Calculated properties

Calculations on a Sn atom occupying a Ta lattice site in TaZnAl₂ (P4/mmm) (substituted fraction x = 1/8) with r²SCAN yield a substitutional energy of 2.65 eV.
With HSE06, we obtain for a Mo atom occupying a W lattice site (site 2 of 3) in TaW₃N₄ (Pmm2) (substituted fraction x = 1/12) (remark: doubtful: the cell isn't fully relaxed) a substitutional energy of -0.61 eV.